Computed values

We ran WC on Mg<sub>2</sub>SO in Cmmm, orthorhombic (remark: doubtful: it includes the strain energy of another functional's geometry) and found that its ΔH<sub>mix</sub> relative to MgS (P42/mnm) and MgO (P42/mnm) is 63.08 meV per atom.